DFT results

Compound, Space group, Case, Functional, Remark, Result
the gas-phase reaction SbH2Cl → SbH2 + Cl, -, -, a collision-limit estimate on ωB97M-V//PBE0-D3(BJ), not checked against measurements, log10 of an upper bound on the high-pressure rate constant in s⁻¹ at 200 °C -18.7; log10 of an upper bound on the high-pressure rate constant in s⁻¹ at 300 °C -12.6; log10 of an upper bound on the high-pressure rate constant in s⁻¹ at 400 °C -8.4
bare copper(111), -, "reaction Ru(EtCp)2 → C14H17Ru* + H* (by C-H scission; Ru(EtCp)2 = bis(ethylcyclopentadienyl)ruthenium) at a full inhibitor layer of pivalic acid (bound by tBuCOOH → C5H9O2* + ½ H2; 3.4 per nm²), surface cell area 1.48 nm²", r2SCAN+rVV10, "not checked against measurements; the inhibitors move aside, over an unknown barrier", reaction energy from the separated reactants to the adsorbed products 1.15 eV
Sn in place of one Rh atom in the top plane of the Rh(110) surface, -, -, BEEF-vdW on rescaled rev-vdW-DF2 geometries, the same calculation in rev-vdW-DF2 missed its lab check on pure metals, substitutional defect formation energy with chemical potentials from solid α-Sn and solid Rh -2.18 eV
"baddeleyite-type (P21/c) HfO2 with La substituting 6.25% of the cations, dopant-compensating vacancies on 1.56% of the O sites and additional uncompensated vacancies on 1.56% of the O sites", -, "unstressed, disorder represented by a single Hf30La2O62 quasirandom cell", PBEsol, not checked against measurements, shortest pseudocubic lattice parameter 5.109 Å; intermediate pseudocubic lattice constant 5.207 Å; longest pseudocubic axis 5.281 Å
interstitial N in a stack of amorphous HfO2 between W(110) electrodes with 6.2 more O per nm², -, "1.3 Å from the electrode's outer plane at interface 1, 8.8×10¹³ per cm²", PBEsol, one site in one model, number of electrons transferred from the defect to the electrode (Bader) -1.24; nitrogen Bader charge -1.55 e
an isolated pair of neutral Ge and Sr atoms, -, lowest electronic state found, scalar-relativistic r2SCAN, -, energy of the HOMO with the atoms 0.7 Å apart -3.06 eV; energy of the HOMO with the atoms 0.8 Å apart -3.67 eV; energy of the HOMO with the atoms 0.9 Å apart -3.72 eV; energy of the HOMO with the atoms 1 Å apart -3.75 eV; energy of the HOMO with the atoms 1.1 Å apart -3.76 eV; energy of the HOMO with the atoms 1.2 Å apart -3.74 eV
"clean Si(001)-2×1, calculated in a cell of four dimers", -, "neutral C atom on Si's site, cell area 1.18 nm²", HSE06-D3(BJ)//r2SCAN+rVV10, "its k-points omit Γ, so the gap may be too wide", "calculated gap of the thin slab with its surface states (with C in the ninth atomic layer) 0.80 eV; highest occupied level of the slab (with C in the ninth atomic layer, relative to vacuum) -5.48 eV; lowest unoccupied level of the slab (with C in the ninth atomic layer, relative to vacuum) -4.67 eV"
amorphous SiO2 with 4.1 OH per nm², -, "reaction O-H* + CoCp(CO)2 → O-Co(CO)2* + CpH (CoCp(CO)2 = dicarbonyl(cyclopentadienyl)cobalt), 1.45 nm² cell, gas at 10 Pa", transition-state theory on HSE06-D3(BJ)//r2SCAN+rVV10, r2SCAN+rVV10 missed its lab check on sticking probabilities; a lower path may exist; one patch of a glass that a learned potential made; other bonds change too; the slab has a lower form, "log10(r_net / s⁻¹) per site at 150 °C, competing reactions neglected -12.9; log10(r_net / s⁻¹) per site at 250 °C, competing reactions neglected -10.5; log10(r_net / s⁻¹) per site at 350 °C, competing reactions neglected -8.9; log10(r_net / s⁻¹) per site at 450 °C, competing reactions neglected -7.7"
amorphous In-Ga oxide (In:Ga = 2:1), -, "Ga atom (bonded to 5 O; 3.13 Å from the defect) at an O vacancy holding two H (charge 0; as two H on metals; the missing O was bonded to 3 In and 1 Ga; nearest metals Ga at 1.9 Å, In at 2.2 Å, In at 2.3 Å, In at 2.5 Å and In at 3.4 Å)", LAK on r2SCAN geometries, "such values missed their lab check; a learned potential made the glass; the sign means little, as η is near 1", quadrupole interaction constant C_Q of the ⁷¹Ga nucleus 12.4 MHz
wurtzite AlN(0001) thin-film capacitor with its top and bottom Pt(110) electrodes shorted together, -, "idealized single-domain stack with sharp interfaces, film of 8 cation planes, its in-plane lattice imposed on cubic close-packed Pt", r2SCAN+rVV10, not checked against measurements; an electrode reconstructed, "polarisation perpendicular to the film for its central atomic structure at E = 0, relative to the h-BN-like layered phase 134.7 μC/cm2; dielectric displacement at the film centre 134.3 μC/cm2; perpendicular strain ε_⊥ at the centre of the film, measured from bulk with the same in-plane lattice 0.0 %"
gas-phase reaction SnH2(NCMe) → SnH2 + MeCN, -, NCMe: acetonitrile, ωB97M-V//PBE0-D3(BJ), not checked against measurements, bond dissociation enthalpy (BDE) at 298 K 56.2 kJ/mol; Gibbs free energy change of the reaction at 298 K and 1 bar 21 kJ/mol; Gibbs free energy change of the reaction at 500 K and 1 bar -6 kJ/mol; Gibbs free energy change of the reaction at 700 K and 1 bar -31 kJ/mol
the gas-phase ligand exchange Hf(CH3O)4 + Si2H6 → HfH(CH3O)3 + CH3OSiH2SiH3, -, -, transition-state theory with Eckart tunneling on PBE0-D3(BJ)//ωB97X-D3(BJ), not checked against measurements, log10 of the bimolecular rate constant in cm³/(molecule·s) at 100 °C (high-pressure limit) -20.1; log10 of the bimolecular rate constant in cm³/(molecule·s) at 200 °C (high-pressure limit) -18.0; log10 of the bimolecular rate constant in cm³/(molecule·s) at 300 °C (high-pressure limit) -17.1; log10 of the bimolecular rate constant in cm³/(molecule·s) at 400 °C (high-pressure limit) -16.5
O interstitial in amorphous In-Zn-O (In:Zn = 1:1), -, "at a site where it rests at charge 0 as a peroxide ion, with O bonded to Zn at 2.16 Å, In at 2.18 Å, In at 2.30 Å, and O bonded to Zn at 2.16 Å, In at 2.16 Å, In at 2.39 Å, Fermi level at the conduction band minimum, against ½O2", HSE06 (relaxed in HSE06), "a learned potential made the glass; not checked against measurements, and a related check on crystals missed; one site in one model", "defect formation energy, q = 0 0.94 eV; defect formation energy, q = -2 -0.51 eV"
a-InZnO (In:Zn = 1:5), -, "Zn atom (bonded to 4 O; 3.72 Å from the defect) at an O vacancy holding one H (charge +1; as H on metal; the missing O was bonded to 4 Zn; nearest metals Zn at 1.9 Å, Zn at 2.0 Å, Zn at 2.0 Å, Zn at 2.8 Å and Zn at 3.1 Å)", r2SCAN, "not checked against measurements; a learned potential made the glass; without the cell's charged background, about 0.2 eV higher per unit of positive charge; with the core hole its sign may differ", "Zn 1s binding energy shift in the initial-state approximation, relative to the Zn mean in the pristine film 0.12 eV; initial-state ΔBE(Zn 1s) vs. the same atom without the defect 0.08 eV"
pristine (0001) facet of α-phase Al2O3, -, "surface Al atom (bonded to 5 O; 1.5 Å below the adsorbate-free surface's top heavy atom; one of 2 alike) beside the adsorbed product of the step HfCl3* → HfCl2* + Cl* (earlier: HfCl4 dissociates at its bond to Cl), at a coverage of 0.73/nm²", PBEsol ΔSCF on r2SCAN+rVV10 geometries, "its lab check passed, but had no case like this; its calibration, in a metal, may not carry over; the product may have lower forms", Al 2p3/2 core-electron binding energy (CEBE) from the adsorbate-free substrate's vacuum level on a scale anchored to one measured line 78.70 eV
Mo (molybdenum), Im-3m, "Mo-site Zn impurity at the screw dislocation (b = 1/2⟨111⟩), slip vector 1/2⟨111⟩, line sense along ⟨111⟩, one defect per 8.1 Å of dislocation length", r2SCAN on PBEsol geometries, this method missed its lab check in other metals, dislocation binding energy E_b (E_b > 0 means attraction) 0.63 eV